ordered W0.5Mo0.5Si2, thin film exposing the (010) face, t_film ≈ 8 Å, surface ∥ parent {001}_tet
functional: DFT-PBEsol
remark: doubtful
density of states N(E) averaged over approximately EF ± 0.2 eV: 0.496 states/eV per atom

Al2CuMg in Cmcm, orthorhombic, (0 0 1) surface plane, 3.6 Å thick film
functional: PW91
density of states N(E) averaged over approximately EF ± 0.2 eV: 0.827 states/eV per atom

Co in Fm-3m, (110) surface, 4.9 Å film
functional: DFT-PBEsol
density of states N(E) averaged over approximately EF ± 0.2 eV: 1.166 states/eV per atom
DOS spin polarization near EF: -70.52 %
maximum spin magnetic moment on a single atom: 1.797 μB

CuSn4 in Ccce, orthorhombic, (1 1 0) surface plane, 8.3 Å thick film
functional: r2SCAN+SOC
remark: doubtful
density of states N(E) averaged over approximately EF ± 0.2 eV: 0.368 states/eV per atom

IrO2 in P42/mnm, tetragonal
functional: DFT-PBE
density of states N(E) averaged over approximately EF ± 0.2 eV: 0.483 states/eV per atom

SnPtSe4 in P2/m
functional: optB88-vdW
remark: doubtful
density of states N(E) averaged over approximately EF ± 0.2 eV: 0.078 states/eV per atom

211 MAX phase AlCZr2, (11-20) surface plane, 6.6 Å thick film
functional: DFT-r2SCAN
density of states N(E) averaged over approximately EF ± 0.2 eV: 0.606 states/eV per atom

TiCoNiSi6 in I4mm, (100) surface, 7.3 Å film
functional: r2SCAN+rVV10
density of states N(E) averaged over approximately EF ± 0.2 eV: 0.362 states/eV per atom

ordered Zr0.5Ti0.5N in R-3m, rhombohedral
functional: DFT-r2SCAN
density of states N(E) averaged over approximately EF ± 0.2 eV: 0.347 states/eV per atom

BrCoS in Pmmn, orthorhombic, nanosheet, thickness of 2 layers
functional: WC
density of states N(E) averaged over approximately EF ± 0.2 eV: 0.362 states/eV per atom

La3Y in P63/mmc, hexagonal, (0001) surface plane, 6.0 Å thick film
functional: DFT-PBE
density of states N(E) averaged over approximately EF ± 0.2 eV: 1.903 states/eV per atom

Th3B2C3 in P2/m
functional: DFT-PBEsol
density of states N(E) averaged over approximately EF ± 0.2 eV: 0.373 states/eV per atom

HfTaC2 in R-3m, (11-20) surface, 7.9 Å film
functional: DFT-PBE
remark: doubtful
density of states N(E) averaged over approximately EF ± 0.2 eV: 0.269 states/eV per atom

AlCo in R-3m, rhombohedral, (10-10) surface plane, 3.9 Å thick film
functional: DFT-PBEsol
density of states N(E) averaged over approximately EF ± 0.2 eV: 1.044 states/eV per atom
DOS spin polarization near EF: -48.35 %
maximum spin magnetic moment on a single atom: 1.329 μB

AgCuAl2 in Imm2, (100) surface, 7.3 Å film
functional: PW91
remark: doubtful
density of states N(E) averaged over approximately EF ± 0.2 eV: 0.237 states/eV per atom

Zr4CuHg in P4/mmm
functional: vdW-DF-cx
density of states N(E) averaged over approximately EF ± 0.2 eV: 0.842 states/eV per atom

In, thin film exposing the (111) face, thickness: approx. 8 Å
functional: DFT-r2SCAN
remark: doubtful
density of states N(E) averaged over approximately EF ± 0.2 eV: 0.392 states/eV per atom

Ge2HfSi2Ti in C2, monoclinic
functional: optB86b-vdW
density of states N(E) averaged over approximately EF ± 0.2 eV: 0.353 states/eV per atom

face-centered cubic Al
functional: SCAN
density of states N(E) averaged over approximately EF ± 0.2 eV: 0.372 states/eV per atom
mean Fermi velocity ⟨vF⟩: 15.19 10⁵ m/s

Ge2Pb3Si in P3m1, trigonal, (11-20) surface plane, 6.8 Å thick film
functional: DFT-PBE
density of states N(E) averaged over approximately EF ± 0.2 eV: 0.378 states/eV per atom

HfGa2-type Al2Ti, (0 0 1) surface plane, 12.2 Å thick film
functional: DFT-PBE
density of states N(E) averaged over approximately EF ± 0.2 eV: 0.484 states/eV per atom

O3Sc2, thin film exposing the (0001) face, thickness ≈ 7 Å, Se substituted for the outermost O
functional: WC
density of states N(E) averaged over approximately EF ± 0.2 eV: 0.653 states/eV per atom

STeTi in P3m1, trigonal, nanosheet, 1-layer slab
functional: DFT-r2SCAN
remark: doubtful
density of states N(E) averaged over approximately EF ± 0.2 eV: 0.311 states/eV per atom

Pd in Fm-3m, (110) surface, 9.8 Å film
functional: DFT-PBE
density of states N(E) averaged over approximately EF ± 0.2 eV: 2.350 states/eV per atom